DFT results

| Compound | System | Method | Remark | Result |
|---|---|---|---|---|
| SiH3N(CH3)2 adsorbed on Si-terminated PtSi(011) (axes b < a < c) | - | rev-vdW-DF2 | - | shortest bond from adsorbate N to surface Si 1.98 Å; C-N bond length within the adsorbate 1.50 Å; N-Si bond length within the adsorbate 1.85 Å; longest Si-H bond length within the adsorbate 1.49 Å |
| amorphous InGaZnO4 of low density (5.24 g/cm³) | Ga atom (bonded to 4 O at 1.82 to 1.90 Å), defect-free, quenched sample 4 | r2SCAN | such values missed their lab check; a learned potential made the glass; the sign means little, as η is near 1 | quadrupole coupling C_Q of ⁷¹Ga -9.3 MHz; field-gradient asymmetry η 0.90 |